{"compound": "O₅Sr₂W", "space_group": "C2/c", "system": "conduction electrons", "method": "HSE06 + SOC", "Seebeck coefficient at 600 K (doping 1e+18 per cm³) [μV/K]": -625, "Seebeck coefficient at 600 K (doping 1e+19 per cm³) [μV/K]": -428, "Seebeck coefficient at 600 K (doping 1e+20 per cm³) [μV/K]": -243, "Seebeck coefficient at 600 K (doping 1e+21 per cm³) [μV/K]": -114}
{"compound": "Sn5TeSe4", "space_group": "C2/m", "system": "holes", "method": "r2SCAN + SOC", "remark": "The undoped crystal's own electrons and holes change the coefficient by 10 μV/K or more up to 10¹⁸ per cm³ at 300 K, up to 10¹⁹ at 600 K and up to 10²⁰ at 900 K, and the second set's often at heavier doping and lower temperature too. Those values, of which some even have their sign reversed, hang on the gap, and on giving electrons and holes the same relaxation time. r2SCAN usually makes a gap too narrow. HSE06 gives these bands a gap of 0.14 eV", "Seebeck coefficient at 600 K (doping 1e+18 per cm³) [μV/K]": -15, "Seebeck coefficient at 600 K (doping 1e+19 per cm³) [μV/K]": 85, "Seebeck coefficient at 600 K (doping 1e+20 per cm³) [μV/K]": 142, "Seebeck coefficient at 600 K (doping 1e+21 per cm³) [μV/K]": 70}
{"compound": "NaCuTe", "space_group": "P4/nmm", "system": "electrons", "method": "HSE06 + SOC", "Seebeck coefficient at 600 K (doping 1e+18 per cm³) [μV/K]": -338, "Seebeck coefficient at 600 K (doping 1e+19 per cm³) [μV/K]": -160, "Seebeck coefficient at 600 K (doping 1e+20 per cm³) [μV/K]": -70}
{"compound": "Cu₃NbS₂Se₂", "space_group": "Cmm2", "system": "conduction electrons", "method": "HSE06 + SOC", "Seebeck coefficient at 600 K (doping 1e+18 per cm³) [μV/K]": -695, "Seebeck coefficient at 600 K (doping 1e+19 per cm³) [μV/K]": -497, "Seebeck coefficient at 600 K (doping 1e+20 per cm³) [μV/K]": -301, "Seebeck coefficient at 600 K (doping 1e+21 per cm³) [μV/K]": -122}
{"compound": "CaLa₂Te₄", "space_group": "I4̄2d", "system": "p-type carriers", "method": "r2SCAN + SOC", "Seebeck coefficient at 600 K (doping 1e+18 per cm³) [μV/K]": 576, "Seebeck coefficient at 600 K (doping 1e+19 per cm³) [μV/K]": 379, "Seebeck coefficient at 600 K (doping 1e+20 per cm³) [μV/K]": 201, "Seebeck coefficient at 600 K (doping 1e+21 per cm³) [μV/K]": 82}
{"compound": "Be₃ClLi₄O₁₂P₃", "space_group": "P4̄3n", "system": "conduction electrons", "method": "r2SCAN + SOC", "Seebeck coefficient at 600 K (doping 1e+18 per cm³) [μV/K]": -508, "Seebeck coefficient at 600 K (doping 1e+19 per cm³) [μV/K]": -312, "Seebeck coefficient at 600 K (doping 1e+20 per cm³) [μV/K]": -136}
{"compound": "BaO₆TeTi", "space_group": "P312", "system": "p-type carriers", "method": "r2SCAN + SOC", "Seebeck coefficient at 600 K (doping 1e+18 per cm³) [μV/K]": 790, "Seebeck coefficient at 600 K (doping 1e+19 per cm³) [μV/K]": 592, "Seebeck coefficient at 600 K (doping 1e+20 per cm³) [μV/K]": 394, "Seebeck coefficient at 600 K (doping 1e+21 per cm³) [μV/K]": 201}
{"compound": "thorium diselenide", "space_group": "Pnma", "system": "conduction electrons", "method": "r2SCAN + SOC", "remark": "The undoped crystal's own electrons and holes change the coefficient by 10 μV/K or more up to 10¹⁸ per cm³ at 900 K, and the second set's often at heavier doping and lower temperature too. Those values hang on the gap, and on giving electrons and holes the same relaxation time. r2SCAN usually makes a gap too narrow. HSE06 gives these bands a gap of 1.03 eV", "Seebeck coefficient at 600 K (doping 1e+18 per cm³) [μV/K]": -546, "Seebeck coefficient at 600 K (doping 1e+19 per cm³) [μV/K]": -350, "Seebeck coefficient at 600 K (doping 1e+20 per cm³) [μV/K]": -163, "Seebeck coefficient at 600 K (doping 1e+21 per cm³) [μV/K]": -38}
{"compound": "F₆GaRh", "space_group": "R3̄", "system": "conduction electrons", "method": "r2SCAN + SOC", "Seebeck coefficient at 600 K (doping 1e+18 per cm³) [μV/K]": -799, "Seebeck coefficient at 600 K (doping 1e+19 per cm³) [μV/K]": -600, "Seebeck coefficient at 600 K (doping 1e+20 per cm³) [μV/K]": -402, "Seebeck coefficient at 600 K (doping 1e+21 per cm³) [μV/K]": -208}
{"compound": "δ-yttrium pyrosilicate", "space_group": "Pnma", "system": "conduction electrons", "method": "HSE06 + SOC", "Seebeck coefficient at 600 K (doping 1e+18 per cm³) [μV/K]": -487, "Seebeck coefficient at 600 K (doping 1e+19 per cm³) [μV/K]": -291, "Seebeck coefficient at 600 K (doping 1e+20 per cm³) [μV/K]": -121}
{"compound": "ErK₃O₈V₂", "space_group": "P3̄m1", "system": "p-type carriers", "method": "r2SCAN + SOC", "Seebeck coefficient at 600 K (doping 1e+18 per cm³) [μV/K]": 821, "Seebeck coefficient at 600 K (doping 1e+19 per cm³) [μV/K]": 622, "Seebeck coefficient at 600 K (doping 1e+20 per cm³) [μV/K]": 424, "Seebeck coefficient at 600 K (doping 1e+21 per cm³) [μV/K]": 226}
{"compound": "iridium disulfide", "space_group": "Pnma", "system": "conduction electrons", "method": "HSE06 + SOC", "Seebeck coefficient at 600 K (doping 1e+18 per cm³) [μV/K]": -649, "Seebeck coefficient at 600 K (doping 1e+19 per cm³) [μV/K]": -451, "Seebeck coefficient at 600 K (doping 1e+20 per cm³) [μV/K]": -262, "Seebeck coefficient at 600 K (doping 1e+21 per cm³) [μV/K]": -129}
{"compound": "PZT 50/50", "space_group": "Cm", "system": "conduction electrons", "method": "r2SCAN + SOC", "Seebeck coefficient at 600 K (doping 1e+18 per cm³) [μV/K]": -653, "Seebeck coefficient at 600 K (doping 1e+19 per cm³) [μV/K]": -456, "Seebeck coefficient at 600 K (doping 1e+20 per cm³) [μV/K]": -269, "Seebeck coefficient at 600 K (doping 1e+21 per cm³) [μV/K]": -129}
{"compound": "beta-magnesium silver antimonide", "system": "conduction electrons", "method": "HSE06 + SOC", "Seebeck coefficient at 600 K (doping 1e+18 per cm³) [μV/K]": 12, "Seebeck coefficient at 600 K (doping 1e+19 per cm³) [μV/K]": 12, "Seebeck coefficient at 600 K (doping 1e+20 per cm³) [μV/K]": 11, "Seebeck coefficient at 600 K (doping 1e+21 per cm³) [μV/K]": -14}
{"compound": "LiO₄Rb₂V", "space_group": "Cmc2₁", "system": "conduction electrons", "method": "HSE06 + SOC", "remark": "The electrons are so heavy that they may hop rather than move in bands, which the calculation assumes", "Seebeck coefficient at 600 K (doping 1e+18 per cm³) [μV/K]": -804, "Seebeck coefficient at 600 K (doping 1e+19 per cm³) [μV/K]": -606, "Seebeck coefficient at 600 K (doping 1e+20 per cm³) [μV/K]": -408, "Seebeck coefficient at 600 K (doping 1e+21 per cm³) [μV/K]": -210}
{"compound": "Cs₂F₆Pd", "space_group": "Fm3̄m", "system": "p-type carriers", "method": "HSE06 + SOC", "remark": "The holes are so heavy that they may hop rather than move in bands, which the calculation assumes", "Seebeck coefficient at 600 K (doping 1e+18 per cm³) [μV/K]": 913, "Seebeck coefficient at 600 K (doping 1e+19 per cm³) [μV/K]": 714, "Seebeck coefficient at 600 K (doping 1e+20 per cm³) [μV/K]": 516, "Seebeck coefficient at 600 K (doping 1e+21 per cm³) [μV/K]": 320}
{"compound": "BiCa₂O₆V", "space_group": "Cmc2₁", "system": "p-type carriers", "method": "HSE06 + SOC", "Seebeck coefficient at 600 K (doping 1e+18 per cm³) [μV/K]": 751, "Seebeck coefficient at 600 K (doping 1e+19 per cm³) [μV/K]": 552, "Seebeck coefficient at 600 K (doping 1e+20 per cm³) [μV/K]": 353, "Seebeck coefficient at 600 K (doping 1e+21 per cm³) [μV/K]": 151}
{"compound": "half-Heusler ZrNiSn", "space_group": "F-43m", "system": "holes", "method": "HSE06 + SOC", "Seebeck coefficient at 600 K (doping 1e+18 per cm³) [μV/K]": 264, "Seebeck coefficient at 600 K (doping 1e+19 per cm³) [μV/K]": 476, "Seebeck coefficient at 600 K (doping 1e+20 per cm³) [μV/K]": 288, "Seebeck coefficient at 600 K (doping 1e+21 per cm³) [μV/K]": 109}
{"compound": "BCuSe₂", "space_group": "C2/m", "system": "p-type carriers", "method": "r2SCAN + SOC", "remark": "The undoped crystal's own electrons and holes change the coefficient by 10 μV/K or more up to 10²¹ per cm³ at 300 K, up to 10²¹ at 600 K and up to 10²¹ at 900 K, and the second set's often at heavier doping and lower temperature too. Those values hang on the overlap, and on giving electrons and holes the same relaxation time. r2SCAN can close a real gap", "Seebeck coefficient at 600 K (doping 1e+18 per cm³) [μV/K]": 15, "Seebeck coefficient at 600 K (doping 1e+19 per cm³) [μV/K]": 15, "Seebeck coefficient at 600 K (doping 1e+20 per cm³) [μV/K]": 17, "Seebeck coefficient at 600 K (doping 1e+21 per cm³) [μV/K]": 22}
{"compound": "LiTaO3", "space_group": "P213", "system": "holes", "method": "r2SCAN + SOC", "Seebeck coefficient at 600 K (doping 1e+18 per cm³) [μV/K]": 859, "Seebeck coefficient at 600 K (doping 1e+19 per cm³) [μV/K]": 661, "Seebeck coefficient at 600 K (doping 1e+20 per cm³) [μV/K]": 462, "Seebeck coefficient at 600 K (doping 1e+21 per cm³) [μV/K]": 264}
{"compound": "NH4In(HPO3)2", "space_group": "P63mc", "system": "electrons", "method": "HSE06 + SOC", "Seebeck coefficient at 600 K (doping 1e+18 per cm³) [μV/K]": -560, "Seebeck coefficient at 600 K (doping 1e+19 per cm³) [μV/K]": -363, "Seebeck coefficient at 600 K (doping 1e+20 per cm³) [μV/K]": -182, "Seebeck coefficient at 600 K (doping 1e+21 per cm³) [μV/K]": -49}
{"compound": "Ag₃F₈P", "space_group": "C222", "system": "conduction electrons", "method": "HSE06 + SOC", "Seebeck coefficient at 600 K (doping 1e+18 per cm³) [μV/K]": -549, "Seebeck coefficient at 600 K (doping 1e+19 per cm³) [μV/K]": -352, "Seebeck coefficient at 600 K (doping 1e+20 per cm³) [μV/K]": -168, "Seebeck coefficient at 600 K (doping 1e+21 per cm³) [μV/K]": -43}
{"compound": "CZTS", "space_group": "Pmn2₁", "system": "p-type carriers", "method": "r2SCAN + SOC", "remark": "The undoped crystal's own electrons and holes change the coefficient by 10 μV/K or more up to 10¹⁹ per cm³ at 600 K and up to 10²⁰ at 900 K, and the second set's often at heavier doping and lower temperature too. Those values, of which some even have their sign reversed, hang on the gap, and on giving electrons and holes the same relaxation time. r2SCAN usually makes a gap too narrow. HSE06 gives these bands a gap of 1.22 eV", "Seebeck coefficient at 600 K (doping 1e+18 per cm³) [μV/K]": 20, "Seebeck coefficient at 600 K (doping 1e+19 per cm³) [μV/K]": 424, "Seebeck coefficient at 600 K (doping 1e+20 per cm³) [μV/K]": 259, "Seebeck coefficient at 600 K (doping 1e+21 per cm³) [μV/K]": 121}
{"compound": "sinhalite (AlBMgO₄)", "system": "conduction electrons", "method": "HSE06 + SOC", "Seebeck coefficient at 600 K (doping 1e+18 per cm³) [μV/K]": -484, "Seebeck coefficient at 600 K (doping 1e+19 per cm³) [μV/K]": -289, "Seebeck coefficient at 600 K (doping 1e+20 per cm³) [μV/K]": -117}